Calculated properties

* shandite Rh₃Sn₂S₂ (space group R3̄m), (101̄1) surface, terminated by half a plane of RhSn over S: r2SCAN meta-GGA tensile surface stress averaged over directions 1.4 N/m
* Hg₄CdTeSe₄ (space group I4̄m2), (1110) surface, terminated by Hg₄CdTeSe₄ over Hg₄CdTeSe₄: r²SCAN+rVV10 tensile surface stress averaged over directions 0.4 N/m